## GePbC$_2$ in R3m, #160
r2SCAN results
DOS within ~0.2 eV of E$_F$: 0.338 states/eV per atom
mean Fermi velocity ⟨v$_F$⟩: 4.990 10⁵ m/s

## intermetallic Mg$_5$In in P$\bar{6}$2m, #189, under uniaxial strain of +1.5% in the [0001] direction
SCAN results
DOS within ~0.2 eV of E$_F$: 0.459 states/eV per atom

## IrCu2Al3 in P4/mmm
PW91 results
DOS within ~0.2 eV of E$_F$: 0.345 states/eV per atom

## CoPd$_3$GeSi$_3$ in Pm, #6, under 4 GPa
PBEsol results
DOS within ~0.2 eV of E$_F$: 0.291 states/eV per atom

## Li2CdPb in P-6m2
PBEsol results
DOS within ~0.2 eV of E$_F$: 0.461 states/eV per atom
mean Fermi velocity ⟨v$_F$⟩: 8.751 10⁵ m/s

## intermetallic MnCoAgSn in F$\bar{4}$3m, #216
PBEsol results
DOS within ~0.2 eV of E$_F$: 0.788 states/eV per atom
mean Fermi velocity ⟨v$_F$⟩: 3.799 10⁵ m/s
spin polarization around the Fermi energy: -38.67 %
largest atomic spin magnetic moment: 3.467 Bohr magnetons

## lead gallium vanadium oxide (Pb$_2$GaVO$_6$) in P4/mmm, #123
PBEsol results
remark: doubtful
DOS within ~0.2 eV of E$_F$: 0.051 states/eV per atom

## ordered Ba$_{0.5}$Sr$_{0.5}$RuO$_3$ in Imm2, #44
PBE results
DOS within ~0.2 eV of E$_F$: 0.405 states/eV per atom
spin polarization around the Fermi energy: -38.71 %
largest atomic spin magnetic moment: 1.025 Bohr magnetons

## Ta2Nb2VN5 in C2/m, at 6 GPa
PBE results
DOS within ~0.2 eV of E$_F$: 0.471 states/eV per atom

## scandium chromium indium carbide (ScCrInC) in P$\bar{6}$m2, #187
r2SCAN results
DOS within ~0.2 eV of E$_F$: 0.452 states/eV per atom
spin polarization around the Fermi energy: -9.67 %
largest atomic spin magnetic moment: 2.352 Bohr magnetons

## hafnium molybdenum nitride (Hf$_2$MoN$_3$) in P$\bar{3}$m1, #164
PBEsol results
DOS within ~0.2 eV of E$_F$: 0.458 states/eV per atom

## Sr2NbZrO6 in P4/mmm, at 15 GPa
PBEsol results
DOS within ~0.2 eV of E$_F$: 0.186 states/eV per atom